According to HISS, manganese replacing lanthanum (Mn_La) in A-lanthanum oxide (spin magnetic moments of 2 and 1 μB in charge states +4 and +3, respectively) (remark: the spin is unsure; may be a broken-symmetry spin state; the host itself traps this carrier about as well; this method missed its lab check) has a transition level (4+/3+) above Ev of 0.94 eV and a transition level (4+/3+) below Ec of 4.95 eV.
According to PBEsol ΔSCF on r²SCAN+rVV10 geometries, a surface Al atom (bonded to 3 O, and to Cl of the adsorbate; 0.5 Å above the adsorbate-free surface's top heavy atom) beside intact adsorbed BCl3 on clean α-Al₂O₃(0001) (surface coverage 0.73 nm⁻²) (remark: its lab check passed, but had no case like this; at best metastable, as a reacted form is lower; a bond of the surface opens) has an Al 2p3/2 CLS relative to the substrate component of 0.94 eV.
At the LAK on r²SCAN geometries level, an In atom (bonded to 7 O; 2.93 Å from the defect) at interstitial H (charge +1; as a hydroxyl; nearest metals Zn at 2.3 Å, In at 2.6 Å, In at 2.7 Å, In at 2.9 Å and In at 2.9 Å) in amorphous InGaZnO_x (In/Ga/Zn molar ratio 2/1/1) (remark: such values missed their lab check, which had only other elements; a learned potential made the glass; the sign means little, as η is near 1) shows an indium-115 quadrupolar coupling C_Q of 167 MHz.
At the DD-RSH-CAM level, interstitial Ta in YAG (Y3Al5O12) (space group Ia-3d) shows a shortest Ta–O bond length, q = +5 of 1.84 Å, a shortest Ta–O bond length, q = +4 of 1.86 Å, a shortest Ta–O bond length, q = +3 of 1.93 Å, a shortest Ta–O bond length, q = +2 of 1.87 Å, a shortest Ta–O bond length, q = +1 of 1.95 Å and a shortest Ta–O bond length, q = -1 of 2.16 Å.
At the r2SCAN meta-GGA level, GaN (P63mc) with Ge on 6.25% of the N sites (2.7×10²¹ cm⁻³) (periodic array of neutral dopants, at the undoped r2SCAN lattice, no spin-orbit coupling) (remark: not checked against measurements; the valence band edge is ill-defined) shows a calculated mean energy of the second-lowest minority-spin Ge p level in the gap (above the valence band edge) of 1.70 eV, a calculated bottom of the second-lowest minority-spin Ge p level in the gap (above the valence band edge) of 1.36 eV, a calculated top of the second-lowest minority-spin Ge p level in the gap (above the valence band edge) of 2.24 eV, a filling of the second-lowest minority-spin Ge p level in the gap of 33 % and a share on Ge of the second-lowest minority-spin Ge p level in the gap of 33 %.
According to PBEsol + Boltzmann transport with a constant mean free path, Pt2Ga (space group Pmma) (r2SCAN structure, axes b < c < a) (remark: the same calculation in r2SCAN missed its lab check) has an apparent carrier concentration from the magnitude of the mean Hall coefficient at 295 K of 0.494 ×10²² cm⁻³ and a carrier Hall mobility normalised to a mean free path of 1 nm at 295 K of 2.24 cm2/V·s.
According to rev-vdW-DF2, CCHCHCC* dissociation into CHCHCC* and C* on the Al/Ir-terminated IrAl(110) surface (remark: this method missed its lab check; the barrier may be too low, as DFT didn't follow the whole path) has an intrinsic activation energy of the surface step, from the adsorbed reactant of 1.87 eV.
At the r2SCAN meta-GGA level, Pt on Al's site in Al (space group Fm-3m) (remark: the same calculation in PBEsol missed its lab check) shows a principal value of the isotropic elastic dipole tensor, P (positive = expansive) of -2.8 eV.
At the transition-state theory on rev-vdW-DF2//r²SCAN+rVV10 level, the reaction Mo(NtBu)2(NMe2)2 → Mo(NtBu)2(NMe2)* + NMe2* (Mo(NtBu)2(NMe2)2 = bis(tert-butylimido)bis(dimethylamido)molybdenum) at a full inhibitor layer of butanethiol (bound by BuSH → C4H9S* + ½ H2; 5.9 per nm²) on bare Mo(110) (1.54 nm² cell, gas at 10 Pa) (remark: not checked against measurements; a surface atom is drawn up, over an unknown barrier; from a constrained structure, not a true saddle; its electronic state is in doubt; the top may be a constrained point on the way into the layer; with estimated vibrations) shows an Arrhenius Ea of the reaction from the adsorbed state at 250 °C of 7.72 eV, a log10 of the rate constant from the adsorbed state in s⁻¹ at 250 °C of -64.8 and a log10 of the reaction probability at 250 °C of -80.2.
At the detailed balance with unit sticking on RPBE//rev-vdW-DF2 level, CpH adsorbed on Ru(0001) (remark: the same calculation in rev-vdW-DF2 missed its lab check on binding energies) shows a common logarithm of the desorption rate coefficient k_des in s⁻¹ at 200 °C of 8.8, a common logarithm of the desorption rate coefficient k_des in s⁻¹ at 300 °C of 10.3 and a common logarithm of the desorption rate coefficient k_des in s⁻¹ at 400 °C of 11.4.
According to DFT-LDA, layered hexagonal (held flat) AlN with B on 4.17% of the cation sites (clamped to the wurtzite phase's (0001) plane at +1% biaxial strain, one quasi-random Al46B2N48 cell) (remark: not checked against measurements) has a cell length a of 3.098 Å and a cell parameter c of 4.370 Å.
According to RPBE//rev-vdW-DF2, RhCl(CO)* → RhCl* + CO* on Rh(111) precovered with 3.0 Cl atoms/nm² (supercell area of 1.01 nm²) (remark: this method puts whole depositions too far uphill) has a reaction energy with each species adsorbed separately of 0.52 eV.
At the r²SCAN+rVV10 level, one Kr atom in hydrogenated amorphous carbon (a-C:H) with 36% H (modelled as C96H54) (at one cell's bottleneck, in a ring of 17 C atoms, centred 1.51 Å from the nearest atom of the undisturbed glass, closest contact Kr to H 2.21 Å, at the transition state) (remark: the glass is a bond-switching model) shows an ω_harm of the guest (highest mode, fixed host) of 210 1/cm and a 2nd highest harmonic frequency of the guest (host atoms fixed) of 170 1/cm.
According to HSE06 hybrid DFT, a Si dangling bond (backed by three Si, a model of the Pb1 centre) near the interface of Si₄O₅N₂/Si(001) interface (1.0 Å into the Si from interface 2, total charge 0, reaction: Si• + H2O → Si-OH + H) (remark: one path at one site in one model; the bonds that change differ from those named; the released atom ends up bonded, not free; not checked against measurements) has a barrier height for the reverse reaction of 0.47 eV.
According to DFT-LDA, monoclinic (P21/c) ZrO2 with Y on 12.5% of the cation sites, Ge on 6.25% of the cation sites and compensating vacancies on 3.12% of the O sites (stress-free, one quasi-random Zr26Y4Ge2O62 cell) (remark: not checked against measurements) has a smallest of the three pseudocubic lattice parameters of 5.113 Å, an intermediate pseudocubic lattice parameter of 5.144 Å and a maximum pseudocubic lattice parameter of 5.306 Å.
At the r2SCAN meta-GGA level, an O atom (bonded to 3 In and 1 Zn at 1.95 to 2.21 Å) in non-crystalline InGaZnO₄ formed by cooling at 3 kelvin per picosecond (non-defective cell, melt-quench realization 5) (remark: such values missed their lab check; a learned potential made the glass) shows a ¹⁷O QCC (C_Q) of -1.84 MHz and an EFG asymmetry parameter η of 0.56.
According to harmonic transition-state theory on rev-vdW-DF2, the reaction Ta((CH3)3CN)(NH)* → Ta((CH3)3CNH)N* on N-terminated ε-TaN(10-11) (remark: this method missed its lab check on barriers) has a decadic logarithm of the forward rate coefficient in s⁻¹ at 200 °C of -6.0, a decadic logarithm of the forward rate coefficient in s⁻¹ at 300 °C of -2.6, a decadic logarithm of the forward rate coefficient in s⁻¹ at 400 °C of -0.2 and a log10 of the reverse rate constant in s⁻¹ at 300 °C of -1.7.
At the r²SCAN+rVV10 level, H2O adsorbed on aminated monoclinic HfO2(001), with 3.8 bridging NH2 and 3.8 bridging OH per nm² (coverage 0.95 per nm², intact) (remark: the surface is metastable, as it has a lower form; at best metastable, as a reacted form is lower in r2SCAN+rVV10) shows a net atoms-in-molecules (Bader) charge on the adsorbate of 0.01 e and a ΔE_vac on adsorption of -0.41 eV.
At the B2GP-PLYP-D3(BJ)//ωB97X-D3(BJ) level, the gas-phase DEA pathway of CH₂(SiH₃)₂ with CH₂SiH₃⁻ as the ionic fragment and SiH₃ as the neutral fragment (parent molecule: 1,3-disilapropane) (remark: not checked against measurements) shows a thermochemical threshold Eth(0 K) of 2.77 eV.
According to HSE06 hybrid DFT, Pd on Si's site in α-quartz SiO2 (space group P3221) (net spin 2 μB at charge 0 and 1 μB at charge -1, in a metastable form at charge -1) (remark: the spin is unsure; a lower state was found) has an acceptor level (0/-) above Ev of 2.92 eV and an acceptor level (0/-) below Ec of 4.90 eV.
At the LAK on r²SCAN geometries level, an O atom (neighbours Ga at 1.87 Å (which has 4 O), Ga at 1.89 Å (3 O), Zn at 1.94 Å (4 O); 3.09 Å from the defect) at an O vacancy (charge +1; the missing O was bonded to 2 Ga and 1 Zn; nearest metals Ga at 1.8 Å, Zn at 2.5 Å, Ga at 2.7 Å, Zn at 3.6 Å and Ga at 3.7 Å) in non-crystalline Ga-Zn oxide of metal composition Ga:Zn = 1:1 (remark: a learned potential made the glass; this form is never the stable one in HSE06) shows a spin-up minus spin-down s-electron count in the atomic PAW sphere of 0.008 electrons and a p-orbital spin population in the atom's PAW sphere of 0.048 electrons.
At the ωB97X-D3(BJ) level, gaseous SbF3⁺ (doublet, cation of: antimony trifluoride) shows a harmonic wavenumber of normal mode 1 of 6 in order of increasing frequency of 171 1/cm, a harmonic wavenumber of normal mode 2 of 6 in order of increasing frequency of 176 1/cm, a harmonic wavenumber of normal mode 3 of 6 in order of increasing frequency of 203 1/cm, a harmonic wavenumber of normal mode 4 of 6 in order of increasing frequency of 705 1/cm, a harmonic wavenumber of normal mode 5 of 6 in order of increasing frequency of 724 1/cm and a harmonic wavenumber of normal mode 6 of 6 in order of increasing frequency of 725 1/cm.
At the scalar-relativistic r²SCAN level, an isolated pair of neutral Mg and Sn atoms (lowest electronic state found, spin-unrestricted) shows a 2M_S at R = 0.2 Å of 2, a 2M_S at R = 0.25 Å of 2, a 2M_S at R = 0.3 Å of 2, a 2M_S at R = 0.35 Å of 0.00, a 2M_S at R = 0.4 Å of 0.00 and a 2M_S at R = 0.45 Å of 0.00.
According to transition-state theory on HSE06-D3(BJ)//r²SCAN+rVV10 with a ωB97M-V cluster correction, the reaction GeH4(g) → GeH3* + H* (dissociative adsorption) at the two atoms of one dimer (bare Ge and bare Ge) on otherwise Cl-passivated Ge(001)-2×1 surface (2.56 nm² supercell) (remark: r2SCAN+rVV10 missed its lab check on barriers) has a lg(r/s⁻¹) per free surface site, gas → TS, 1 Torr, 300 °C of -0.9, a lg(r/s⁻¹) per free surface site, gas → TS, 1 Torr, 400 °C of -0.2, a lg(r/s⁻¹) per free surface site, gas → TS, 1 Torr, 500 °C of 0.3, a log10 of the surface reaction rate constant in s⁻¹, starting from the adsorbed state, at 300 °C of 3.2, a log10 of the surface reaction rate constant in s⁻¹, starting from the adsorbed state, at 400 °C of 4.6 and a log10 of the surface reaction rate constant in s⁻¹, starting from the adsorbed state, at 500 °C of 5.7.
According to DD-PBE0, an interstitial O2 molecule in amorphous In-Ga-Zn oxide (In:Ga:Zn = 3:2:1) (at a site beside a void where it rests at charge 0 as a triplet O2 molecule, with O bonded to In at 2.63 Å, and O bonded to no metal) (remark: a learned potential made the glass; not checked against measurements, and a related check on crystals missed; one site in one model) has a transition level (0/2-) below Ec of 0.95 eV, an acceptor level (0/-) below Ec of 1.39 eV and a double acceptor level (-/2-) below Ec of 0.51 eV.
At the ωB97M-V/SMD//B3LYP-D4 level, the second transition state in the aqueous cleavage of the Si-N bond of Si(NH2)2F-NHSiH3 (a cluster model of silicon nitride) by HF with H3O⁺ (3 further explicit waters, etchant at 1 mol/L, its parts already together, associative path; at this point: Si-O forms) shows a Wiberg bond order (WBO) of the silicon–nitrogen bond to the leaving group of 0.79, an IAO-derived charge of the silicon center of 1.90 e, an IAO charge on the leaving N of -1.20 e and a forming-bond Si–O Wiberg index of 0.07.
At the RPBE level, the Cl-decorated Σ7(321)/[1̄11] STGB in fcc-Cu (areal solute density 1.05 atoms/nm²) (remark: the same calculation in r2SCAN missed its lab check) shows a segregation energy at the most favorable segregation site, referenced to the lowest-energy bulk Cu site (negative means segregation is favorable) of -0.85 eV.
According to PBEsol + Boltzmann transport with a constant mean free path, monoclinic Ir₂Y₅ (space group C2/c) (r²SCAN geometry, b < c < a setting) (remark: the same calculation in r2SCAN missed its lab check) has an apparent carrier concentration from the magnitude of the mean Hall coefficient at 295 K of 2.44 ×10²² cm⁻³ and a carrier Hall mobility normalised to a mean free path of 1 nm at 295 K of 0.929 cm2/V·s.
At the HSE06 on r²SCAN geometries level, an In atom (bonded to 5 O; 3.62 Å from the defect) at interstitial H (charge +1; as a hydroxyl; nearest metals Zn at 2.5 Å, In at 2.6 Å, Ga at 2.6 Å, In at 3.3 Å and Ga at 3.4 Å) in amorphous InGaZnO_x (In/Ga/Zn molar ratio 4/2/3) (remark: such values missed their lab check, which had only other elements; a learned potential made the glass; includes a lasting rearrangement of the glass) shows an indium-115 quadrupolar coupling C_Q of 192 MHz.
At the harmonic transition-state theory on rev-vdW-DF2 level, the reaction Mo(CO)2* → Mo(CO)* + CO* on Si-terminated Mo3Si(110) (remark: this method missed its lab check on barriers; no saddle, as the path falls straight to the products) shows a decadic logarithm of the forward rate coefficient in s⁻¹ at 200 °C of 8.0, a decadic logarithm of the forward rate coefficient in s⁻¹ at 300 °C of 8.8, a decadic logarithm of the forward rate coefficient in s⁻¹ at 400 °C of 9.3 and a log10 of the backward rate constant in site⁻¹ s⁻¹ at 300 °C and unit coverages of 9.6.
At the CCSD(T)//ωB97X-D3(BJ) level, gaseous ZnEt(NCO) (name: ethyl(isocyanato)zinc) (remark: not checked against measurements) shows an adiabatic ionisation potential (AIP) of 9.72 eV, an adiabatic electron affinity of 0.26 eV and a vertical detachment energy of the anion of 1.35 eV.
At the r²SCAN+rVV10 level, monoclinic Hf₀.₅Zr₀.₅O₂, space group P21/c, doped with scandium (12.5% of cation sites) and containing 3.12% compensating oxygen vacancies (coherent with the (001) plane of the polar phase at -2% biaxial strain, in its own most stable orientation, one SQS supercell (Hf₁₄Zr₁₄Sc₄O₆₂)) shows an ECN of Sc of 6.1, a mean bond distance of Sc to its bonded neighbours of 2.099 Å, an ECN of Hf of 6.5, a mean bond distance of Hf to its bonded neighbours of 2.099 Å, an ECN of Zr of 6.5 and a mean bond distance of Zr to its bonded neighbours of 2.115 Å.